First-principles data

HSE gives the (010) surface of SrAg2InGa (Imm2) (4.5 Å film) a density of electronic states g(E) within roughly 0.2 eV on either side of the Fermi level of 0.460 states/eV per atom. HSE predicts that a (110)-oriented tetragonal NiAgAl2 surface (P4/mmm) (12.3 Å thin film) has a density of electronic states g(E) within roughly 0.2 eV on either side of the Fermi level of 0.206 states/eV per atom.